Task: estimate the HISS result for YSbS3 (space group P21/m).
Answer: mean electron mass 0.70 m_e

Task: estimate the r2SCAN+D3(BJ) result for Sn2S3Se (space group P-1) (remark: doubtful: differences from other cells or methods may come from unequal k-meshes, smearings or other settings).
Answer: mean electron mass 0.38 m_e

Q: What does r2SCAN meta-GGA give for MgSnSb2 (space group I-42d)?
A: The mean electron mass is 0.07 m_e.

Task: estimate the r2SCAN+rVV10 result for a sheet of Mg2BrI3 (space group Pm) (3 layers).
Answer: mean electron mass 0.42 m_e